Rb2 Sn2 Te3 (C2/c, monoclinic)
functional: r2SCAN+rVV10
NN Sn–Te separation: 2.87 angstrom
NN Rb–Te separation: 3.68 angstrom

Au4 Mn1 Zn1 (C2/m, monoclinic)
functional: r²SCAN
enthalpy of formation: -0.22 eV atom⁻¹

Li2(OH)Cl (Pnma)
functional: r²SCAN
C44: 11.6 GPa
C55: 9.6 GPa
C66: 8.7 GPa

Hf1 S1 Ti2 (Cmcm, orthorhombic)
functional: r²SCAN
volume per atom: 16.1 Å³/atom

YMgAu2Al2 (P-3m1)
functional: r²SCAN
V_zz(Y): -2.82 ×10²¹ V/m²
asymmetry parameter η of the Y EFG tensor: 0.00
V_zz(Mg): -0.05 ×10²¹ V/m²
asymmetry parameter η of the Mg EFG tensor: 0.00
magnitude of C_Q(Mg): 0.224 MHz
highest zero-field quadrupole resonance frequency of the Mg nuclei: 0.067 MHz

As1 Cl6 Cu1 Tl1 (C2, monoclinic)
functional: r2SCAN+rVV10
ΔE to next VB (same spin): 0.04 eV

Ba3 La1 Se4 (Cmmm, orthorhombic)
functional: r2SCAN+rVV10
average Ba Bader charge: 1.36 e
average La Bader charge: 1.75 e
average Se Bader charge: -1.45 e

Ag2 F7 Hf1 (C2/c, monoclinic)
functional: r2SCAN shifted to the HSE06 gap
refractive index at 589 nm for light polarized at 5° to a: 0.92
n(589 nm) nearly ⊥ ab: 1.70
n (E ∥ b, λ = 589 nm): 1.76